Q: What does r2SCAN+D3(BJ) give for SrHfP2O8 in P-3m1?
A: The conduction-band effective mass is 0.71 m_e.

Q: What does PET-OMat-S (machine-learned potential) give for half-Heusler TiIrAs?
A: The softest optical mode frequency at q = 0 (negative if unstable) is 183.1 cm^-1, the Tr(κ<sub>L</sub>)/3 at 300 K is 22.02 W/m·K and the directionally averaged lattice thermal conductivity at 300 K without isotope scattering is 22.34 W/m·K.

Task: estimate the HSE06 hybrid DFT result for orthorhombic La-Y-Ga-Al compound LaYGaAl in Amm2, no. 38 (remark: without LO-TO splitting).
Answer: ω<sub>max</sub>(Γ) 274 cm^-1

Q: What does HSE06 hybrid DFT give for Ba3CaAu in Pm-3m?
A: The calculated band gap is 0.00 eV.

Q: What does r2SCAN meta-GGA give for tetragonal Ti-Pd-Au compound TiPdAu in I4mm, no. 107?
A: The E<sub>f</sub> is -0.64 eV per atom.

Q: What does r2SCAN meta-GGA give for D022 NbNi<sub>3</sub> (+0.5% [110] uniaxial strain)?
A: The DOS near E<sub>F</sub> (about ±0.2 eV) is 0.398 states/eV per atom, the ⟨v<sub>F</sub>⟩ is 4.202 10⁵ m/s, the energy relative to the unstrained structure is 0.255 meV atom⁻¹ and the uniaxial stress (+ tensile, − compressive) is 1.337 GPa.

Task: estimate the optB88-vdW result for monoclinic Hg<sub>2</sub>MnZnS<sub>2</sub>Se<sub>2</sub> in Cm, no. 8 (remark: not the ground state).
Answer: magnetization M 0.62 μB per atom

Task: estimate the DFT-LDA result for orthorhombic B<sub>4</sub>PAs<sub>2</sub>Sb in Pmm2, no. 25 (+0.5% biaxial strain parallel to (100)).
Answer: calculated min. direct gap 0.749 eV